## Fe cluster of 2 atoms on β-Si3N4(10-10) carrying 4.5 NH2/nm² and 4.5 NH/nm², lowest heaped or upright form
r2SCAN+rVV10 results
remark: may include a change of the surface itself; an atom lies within the surface
shortest Fe-Fe distance within the cluster: 2.07 Å
shortest distance to a surface N atom: 2.12 Å
net Bader charge on the cluster: 0.02 e
net Hirshfeld spin moment on the cluster: 6.1 μB
adhesion energy against the free cluster frozen in this shape (positive if bound): 1.75 eV